single silicon atom adsorbed on the Si/W-terminated (110) facet of C11b-structured WSi2, unreconstructed / RPBE + transition-state theory with r2SCAN vibrations (remark: the same calculation in r2SCAN missed its lab check on pure metals' adatoms; this ideal face wouldn't be stable in equilibrium) / lg D_defect (D in cm²/s, 300 °C, ⊥ [-110]): -7.1
Mo atom adsorbed on Si-terminated MoSi2(101) (C11b phase), unreconstructed surface, lowest-energy termination / PBEsol + transition-state theory with r2SCAN vibrations (remark: the same calculation in r2SCAN missed its lab check on pure metals' adatoms; a lower path may exist; this ideal face wouldn't be stable in equilibrium) / lg D_defect (D in cm²/s, 300 °C, ⊥ [010]): -16.1